{"compound": "trigonal Nb2Mo2CN3", "space_group": "#156", "system": "under 3 GPa", "method": "r2SCAN", "unit cell dimension a [Å]": 2.912, "unit-cell parameter c [Å]": 11.47, "crystal density [g/cc]": 8.508, "nearest-neighbor distance averaged over all atoms [Å]": 2.175, "distance from carbon to the closest atom in its first coordination shell [Å]": 2.215, "distance from carbon to the furthest atom in its first coordination sphere [Å]": 2.220}
{"compound": "monoclinic Mg2Al2ZnS6", "space_group": "#12", "method": "r2SCAN", "volume per atom [A^3/atom]": 17.7}
{"compound": "orthorhombic TaNb2VN4", "space_group": "#25", "system": "under 3 GPa", "method": "PBEsol", "volume per atom [A^3/atom]": 10.0}
{"compound": "Sr2Ca2Sb2Se", "space_group": "I4/mmm", "method": "MACE-MPA-0 (machine-learned potential)", "elastic modulus C44 [GPa]": 8.86, "ν_VRH": 0.276, "longitudinal acoustic velocity (polycrystalline average) [km/s]": 3.755, "polycrystalline transverse sound velocity [km/s]": 2.089, "θD^el [K]": 211.5}
{"compound": "monoclinic Hg3ZnSe3Te", "space_group": "#6", "method": "HISS", "calculated Eg (direct) [eV]": 0.630}
{"compound": "monoclinic Ba2SnTe3", "space_group": "#15", "method": "HSE06", "ΔHf [eV/atom]": -1.41}
{"compound": "Bi2Te3-type In2Te3", "space_group": "R-3m", "method": "r2SCAN+rVV10", "electronic density of states near the Fermi level (within about 0.2 eV) [states/eV per atom]": 0.229}
{"compound": "orthorhombic Se", "space_group": "#20", "method": "LDA", "calculated band gap [eV]": 0.65, "experimental value": "Se (trigonal): band gap 1.8 eV (300 K, direct)"}
{"compound": "orthorhombic MoAu2", "space_group": "#63", "method": "LDA", "electronic density of states near the Fermi level (within about 0.2 eV) [states/eV per atom]": 0.876}
{"compound": "tetragonal CaAuGa6", "space_group": "#123", "method": "MACE-MPA-0 (machine-learned potential)", "incompressibility [GPa]": 54}
{"compound": "orthorhombic Au3Ag", "space_group": "#25", "method": "EAM (force field)", "volume per atom [A^3/atom]": 16.9}
{"compound": "Fe2Al3", "space_group": "P-3m1", "method": "LDA", "remark": "not the ground state; doubtful; without LO-TO splitting", "highest phonon wavenumber at q = 0 (without LO–TO splitting) [cm⁻¹]": 415}